Calculated properties

formula, space group, system, theory, result
Hf2ZrSe3Te3, P3m1, +1% biaxial strain in the (0001) plane, PBEsol, density of states within about 0.2 eV of the Fermi energy 0.221 states/eV per atom
Ce2GdO3, P-3m1, -, SevenNet-0 (machine-learned potential), polycrystalline shear modulus in the Voigt-Reuss-Hill approximation 59.12 GPa; Hill Young's modulus E_H 158.6 GPa; single-crystal elastic constant C11 238.1 GPa; single-crystal elastic constant C12 122.0 GPa; single-crystal elastic constant C13 137.9 GPa; single-crystal elastic constant C33 224.9 GPa